Simulation summary

c-Si, S at a substitutional site next to Au at a substitutional site, charge +1, spin 1, about C3v symmetry, nucleus: Si with 4 Si at 2.35 to 2.36 Å, 7.7 Å from the atom with the most spin, mean of 6 alike by DD-PBE0 on HSE06 geometries (remark: the ground state is unsure) => spin-up minus spin-down electron count in the atom's Voronoi cell 0.016 electrons
monoclinic ZrO2 [P21/c], Cl on O's site next to Nb on Zr's site, charge -1, spin 1/2, on the O site with 3 Zr at a mean 2.09 Å, about C1 symmetry, nucleus: Zr with 7 O at 2.11 to 2.31 Å, 3.02 Å from the atom with the most spin by DD-PBE0 on HSE06 geometries => spin-up minus spin-down electron count in the atom's Voronoi cell -0.043 electrons
C [Fd-3m], Ni on C's site, charge -2, spin 1, about C3v symmetry, nucleus: C with 4 C at 1.52 to 1.55 Å, 3.97 Å from the atom with the most spin, mean of 3 alike by r2SCAN on HSE06 geometries => spin-up minus spin-down electron count in the atom's Voronoi cell 0.011 electrons
cassiterite (O$_{2}$Sn), Sn-site In next to Sn-site Al, charge -1, spin 1/2, about Cs symmetry, nucleus: Sn with 6 O at 2.02 to 2.11 Å, 3.72 Å from the atom with the most spin by r2SCAN on HSE06 geometries => spin-up minus spin-down electron count in the atom's Voronoi cell -0.001 electrons